CuIn3Sb2Te2 (space group P-4m2), (001)-oriented surface | r²SCAN | ionization energy: 5.4 eV